r2SCAN+rVV10 gives YSI (space group Pmmn) an average volume per atom of 34.0 Å³/atom.
r2SCAN+rVV10 predicts that NaCa2YO4 (space group Pmmm) has an average volume per atom of 13.6 Å³/atom.
DFT (r2SCAN) gives LiRu (space group Pm3̄m) an average volume per atom of 12.4 Å³/atom.
DFT (r2SCAN) gives LaCoBeSi2 (space group I4mm) an average volume per atom of 16.0 Å³/atom.
DFT (r2SCAN) gives Li₂ZnAl (space group Fm3̄m) an average volume per atom of 14.6 Å³/atom.
DFT (r2SCAN) gives KInCl₃F (space group P6₃22) an average volume per atom of 31.0 Å³/atom.
DFT (r2SCAN) gives Sr₃Ga₂N₄ (space group Pnnm) an average volume per atom of 16.1 Å³/atom.
DFT (r2SCAN) predicts that ordered Sr₀.₅Ca₀.₅S (space group R3̄m) has an average volume per atom of 25.3 Å³/atom.